Simulation summary

r²SCAN gives H interstitial in an electrode/dielectric/electrode stack of (010)-oriented monoclinic HfO2 between Mo(110) (within the electrode, d = 3.2 Å from interface 1, 9.4×10¹³ cm^-2) (remark: one site in one model) a shortest bond length of the H atom, to Mo of 1.85 Å and a Bader partial charge of H of -0.55 e.